Calculated properties

Al5Mo (space group R-3c), Mo on Al's site, site of multiplicity 12 and symmetry 3.
functional: PBEsol + dilute-defect thermodynamics with r2SCAN vibrations
remark: not checked against measurements
base-10 logarithm of the equilibrium number of defects per lattice site at 400 °C in the stoichiometric compound: -15.0
log₁₀ of the thermal-equilibrium defect concentration per lattice site at 400 °C for an 0.2 at.% Al excess: -19.4
log₁₀ of the thermal-equilibrium defect concentration per lattice site at 400 °C for an 0.2 at.% Mo excess: -3.1

amorphous InGaZnO₄ cooled from the melt at 3 K/ps, O atom (bonded to 1 In, 1 Ga and 1 Zn; 3.93 Å from the defect) at an O vacancy (charge 0; the missing O was bonded to 2 In and 1 Zn; nearest metals In at 1.8 Å, In at 1.9 Å, Zn at 2.0 Å, Ga at 3.0 Å and Zn at 3.4 Å)
functional: HSE06 on r2SCAN geometries
remark: such values missed their lab check; a learned potential made the glass
¹⁷O quadrupolar coupling constant C_Q: 4.46 MHz

reaction Mo(CH2CHCH2)Cp(CO)2* → Mo(CH2CHCH2)Cp(CO)* + CO* on Mo(110) precovered with 1.1 (Cp) per nm², in-plane cell area 1.75 nm²
functional: rev-vdW-DF2
remark: this method missed its lab check on clean surfaces' barriers; it may split as it lands
transition-state energy relative to the adsorbed reactant: 0.31 eV

α-aluminium oxide (space group R3̄c, No. 167), Se substitutional on O, uncharged defects at 1E20/cm3, mean over crystal directions
functional: PBEsol (partly with r2SCAN force constants) + T-matrix and Boltzmann transport
remark: the same calculation in r2SCAN missed its lab check
lattice thermal conductivity κL at 200 K: 41.5 W/m-K
lattice thermal conductivity κL at 400 K: 19.6 W/m-K
lattice thermal conductivity κL at 600 K: 13.6 W/m-K

4H-SiC substrate with its polar faces covered by nitrided SiO₂, Si atom (bonded to 4 C at 1.88 to 1.94 Å; 2.1 Å from the defect's centre; 3.1 Å into the 4H-SiC from the interface at the Si face (0001) of 4H-SiC) at interstitial H (charge +1; 4.5 Å into the 4H-SiC from the interface at the Si face (0001) of 4H-SiC) in a stack
functional: HSE06
remark: one small model of the interface
ground-state intrinsic atomic orbital charge q_IAO of Si: 1.06 e

monoclinic HfO₂ (P21/c) with uncompensated O vacancies on 3.12% of O sites, sharing the in-plane lattice of the polar phase's (001) film at -2% biaxial strain, in the orientation where its own energy is lowest, Hf₃₂O₆₂ computational cell
functional: HSE06 on r2SCAN+rVV10 geometries
remark: not checked against measurements
calculated energy gap (counting any defect levels): 1.96 eV

a 3-atom Ir cluster on chlorinated monoclinic HfO2(-111), with 2.3 terminal Cl and 6.9 bridging Cl per nm², lowest form found, including any reaction with the surface
functional: r2SCAN+rVV10
remark: this method missed its lab check; an atom lies within the surface; it reacts with the surface, and a lower structure may well be missing
−E_form per atom of the adsorbed cluster, relative to isolated adatoms (positive = stable): 1.15 eV
E_form per atom (vs. bulk metal): 2.35 eV
per-atom atomisation energy of the adsorbed cluster into gas-phase atoms, leaving the clean slab: 5.23 eV

interstitial H near the interface of Si4O5N2 on Si(001), 0.9 Å into the Si from interface 2, bonded to 1 N at charge +1, bonded to 1 Si at charge -1
functional: TASK
remark: one site in one model; shallow levels aren't counted; its depth differs with its charge
thermodynamically stable charge state with the Fermi level at the Si valence band maximum: 1 e
equilibrium defect charge for the Fermi level at EC of Si: -1 e

SiBr3Cl adsorbed on Si-terminated TiSi(210) (axes b < c < a)
functional: r2SCAN+rVV10//rev-vdW-DF2
remark: the same calculation in rev-vdW-DF2 missed its lab check
adsorption energy E_ads (negative = bound): -0.74 eV
reaction energy of formation from gaseous HCl, SiH₄, HBr and H₂: -3.92 eV

reaction IrH(PF3)4(g) + 6 H2(g) + 11/3 NH3(g) → Ir(s) + 11/6 N2(g) + 4 PH3(g) + 12 HF(g)
functional: ωB97M(2) with measured sublimation enthalpies
remark: the same calculation in ωB97M-V missed its lab check
enthalpy change of the reaction at 298 K: 10.60 eV

gas-phase dissociative electron attachment e⁻ + MoCl4(PMe3)2 → MoCl3(PMe3)2⁻ + Cl
functional: PBE0-D3(BJ)//ωB97X-D3(BJ)
remark: not checked against measurements
Eth (thermochemical, 0 K): 1.57 eV

LuNiGa (space group Pnma), r2SCAN structure, axes b < a < c
functional: r²SCAN
resistivity–mean free path product for transport along a, constant-λ approximation: 13.0 ×10⁻¹⁶ Ω m²
product of bulk resistivity and electron mean free path for current along b, with constant mean free path: 11.3 ×10⁻¹⁶ Ω m²
ρ₀λ product along c (constant mean free path approximation): 24.5 ×10⁻¹⁶ Ω m²
resistivity times electron mean free path (same λ for all states, from the directional mean of the conductivity): 14.5 ×10⁻¹⁶ Ω m²

dissociative electron capture by ReO(NH₂) in the gas phase giving ReO + NH₂⁻
functional: ωB97M-V//ωB97X-D3(BJ)
remark: not checked against measurements; a ground state's spin is unsure; lacks the spin-orbit correction
Eth (thermochemical, 0 K): 3.54 eV

reaction Ti(N(CH3)2)3(Cp)* + H* → Ti(N(CH3)2)3* + CpH* on N/Ti-terminated TiN(100)
functional: r2SCAN+rVV10//rev-vdW-DF2
remark: the same calculation in rev-vdW-DF2 missed its lab check; the path may rise further; a lower path, on which other bonds change too, may exist; only an estimate, as no saddle converged
reaction barrier referenced to the separately adsorbed reactants: 2.07 eV

gaseous acetylacetone (enol) (Hacac), C atom (bonded to 3 H and C; C-C 1.50 Å), free gas-phase molecule
functional: HSE06 ΔSCF on r2SCAN+rVV10 geometries
C 1s core ionization energy (vacuum-level reference, calibrated using one measured peak): 290.94 eV
C 1s core-level shift with respect to C bound to 4 H atoms in gaseous CH₄: 0.10 eV

loss of one I atom from adsorbed AlFI₃ to the Al/Rh-terminated RhAl(110) surface, leaving AlFI₂* and I*
functional: r2SCAN+rVV10//rev-vdW-DF2
remark: this method puts whole depositions too far uphill; an adsorbate has partly split; a bond is so stretched that an adsorbate may be little more than its pieces
reaction energy with each species adsorbed separately: -0.47 eV

zincblende gallium(III) arsenide, Sb substitutional on Ga, charge state q = 0
functional: r²SCAN
remark: rough, as its electronic state depends on the k-points
distance of the antimony atom from its nominal lattice position: 0.13 Å

gas-phase reaction Pb(OH) → Pb + OH
functional: PBE0-D3(BJ)
Pb-O internuclear distance to the outgoing ligand in the undissociated reactant: 2.089 Å
total Mayer-Wiberg bond order to the leaving ligand: 0.92
relaxed force constant of the bond that breaks: 252 N/m
net charge on the dissociating ligand in the undissociated reactant from Bader analysis: -0.61 e
electronic bond dissociation energy without fragment relaxation: 337 kJ mol⁻¹

W (110), bare, Mo(CO)6 adsorbed on a full inhibitor layer of iodoethane (bound by EtI → C2H4* + I* + ½ H2; 2.7 per nm²), less one molecule per cell,, 1.48 nm² surface unit cell, gas-phase pressure of 10 Pa
functional: transition-state theory on rev-vdW-DF2//r2SCAN+rVV10
remark: not checked against measurements; the reference layer relaxed to a lower form; with estimated vibrations
log10 of the equilibrium fractional coverage by the intact molecule at 250 °C, ignoring reactions: -10.4

anatase TiO2 with 1 La for Ti and 1 Sb for Ti in 8 formula units, lowest arrangement found, stress-free, space group P1, the ideal anatase cell's axes a ≤ b
functional: PBEsol
remark: the same calculation in PBEsol on the r2SCAN+rVV10 structure missed its lab check
a-axis high-frequency permittivity ε∞: 5.68
ε^∞_bb: 5.55
ε∞ along c: 5.26

rhombohedral lead zirconate titanate 50/50 (Pb₂ZrTiO₆) (space group R3m, No. 160), As substitutional on Zr
functional: r²SCAN
Q_Bader(As), q = +1: 2.81 e
Q_Bader(As), q = -1: 1.82 e

H-passivated Si(111) with a single H on every outermost Si atom, reaction Si-H* + InMe3 → Si-InMe2* + CH4 (ligand exchange on a hydrogen-ended surface), in-plane supercell area of 1.15 nm²
functional: RPBE//r2SCAN+rVV10
remark: not checked against measurements
E_act (adsorbed reactants → TS): 1.34 eV
ΔETS (vs. separated reactants): 1.52 eV
reverse activation barrier Ea,r with respect to the adsorbed products: 2.21 eV
effective activation barrier E_eff (maximum height of any state above any preceding state, desorption included): 1.52 eV

conversion of adsorbed CH₃CH₂CO and adsorbed oxygen into adsorbed CH₃CHCO and adsorbed OH on Co(0001)
functional: r2SCAN+rVV10//rev-vdW-DF2
remark: the same calculation in rev-vdW-DF2 missed its lab check
reaction barrier referenced to the separately adsorbed reactants: 0.99 eV

gaseous GeMe2(OAc), name: (acetato)dimethylgermanium
functional: ωB97M-V//ωB97X-D3(BJ)
remark: not checked against measurements
EA_adiab: 1.95 eV

an interstitial O2 molecule in amorphous In-Ga-Zn oxide (In:Ga:Zn = 2:1:1), charge -1, as a superoxide ion, with O bonded to Zn at 2.07 Å, and O bonded to Zn at 2.12 Å, Zn at 2.35 Å
functional: r²SCAN
remark: a learned potential made the glass; in a larger cell the conduction band may take its electrons
bond length d(O-O): 1.325 Å
highest harmonic vibrational frequency of the defect atoms (host fixed): 1186 cm-1
average Bader effective charge of the O in question: -0.39 e

gas-phase ligand exchange between Ni(TMEDA)Cl₂ and Si₂H₆ to give NiH(TMEDA)Cl and SiH₃SiH₂Cl, tmeda: tetramethylethylenediamine
functional: transition-state theory with Eckart tunneling on PBE0-D3(BJ)//ωB97X-D3(BJ)
remark: not checked against measurements
log10 rate constant (cm3 molecule-1 s-1, 100 °C, high-P limit): -25.6
log10 rate constant (cm3 molecule-1 s-1, 200 °C, high-P limit): -23.5
log10 rate constant (cm3 molecule-1 s-1, 300 °C, high-P limit): -22.0
log10 rate constant (cm3 molecule-1 s-1, 400 °C, high-P limit): -21.0

gas-phase oxidative addition of H₂O to PtCl₂(CO)₂ to form PtH(OH)Cl₂(CO)₂
functional: transition-state theory with Eckart tunneling on ωB97M-V//ωB97X-D3(BJ)
remark: this method missed its lab check on rates; may be far slower at low pressure
log10 rate constant (cm3 molecule-1 s-1, 100 °C, high-P limit): -50.8
log10 rate constant (cm3 molecule-1 s-1, 200 °C, high-P limit): -42.9
log10 rate constant (cm3 molecule-1 s-1, 300 °C, high-P limit): -37.8
log10 rate constant (cm3 molecule-1 s-1, 400 °C, high-P limit): -34.1

gaseous TaMeCl3⁺, singlet, cation of: trichloro(methyl)tantalum
functional: ωB97X-D3(BJ)
net Hirshfeld charge on the Ta atom: 0.80 e
Hirshfeld partial charge on the methyl (Me) ligand: 0.07 e
net charge on each Cl atom from Hirshfeld population analysis: 0.04 e

amorphous SiO2 on β-Ga2O3(-201), mean line of the regular O atoms inside the amorphous SiO2 in a stack
functional: HSE06 ΔSCF
remark: one small model of the interface; includes this model's interface dipole
EB(O 1s) − mean EB(O 1s, β-Ga₂O₃ interior): 1.44 eV

amorphous AlOF, reaction Al* + 3 F* + 3 Hacac(g) → Al vacancy + Al(acac)3(g) + 3 HF(g) at a top Al atom (originally bonded to 4 F and 2 O), in a rebuilt form of the surface, 1.39 nm² cell
functional: rev-vdW-DF2//r2SCAN+rVV10
remark: r2SCAN+rVV10 missed its lab check on which materials etch; one site of one small amorphous model
overall reaction energy per removed atom: 3.77 eV

Y-doped β-Ga₂O₃ (C2/m, 4.17% of Ga sites substituted, 1.6×10²¹ cm⁻³), dopants: neutral and periodic, site neighbors: 6 O, lattice: undoped r2SCAN, site symmetry: m, SOC: off
functional: r²SCAN
remark: not checked against measurements
calculated host bandgap before doping: 2.964 eV
energy separation of filled and empty bands in the doped crystal at the calculated k-points: 3.125 eV

step from cyclo[C(C(CH₂)₂)CH(O)CHC(CH₂)CHCH]* and O* (initial state) to cyclo[C(C(CH₂)₂)CH(O)CHC(CH)CHCH]* and OH* (final state) on the Ru(0001) facet
functional: optB88-vdW//rev-vdW-DF2
remark: not checked against measurements
reaction energy with each species adsorbed separately: 1.25 eV